Simulation summary

r2SCAN+rVV10 gives monoclinic Ba<sub>2</sub>CN<sub>2</sub>BrCl [Cm] a mean electron mass of 0.57 m_e.
DFT (r2SCAN) predicts that cubic ZnN<sub>2</sub>O<sub>6</sub> [Pa-3] has a mean electron mass of 17.00 m_e.
r2SCAN+U+rVV10 predicts that triclinic C<sub>6</sub>H<sub>20</sub>CuNiO<sub>16</sub> [P-1] has a mean electron mass of 45.00 m_e.
r2SCAN+rVV10 gives orthorhombic AlRb<sub>3</sub>P<sub>2</sub> [Ibam] a mean electron mass of 0.25 m_e.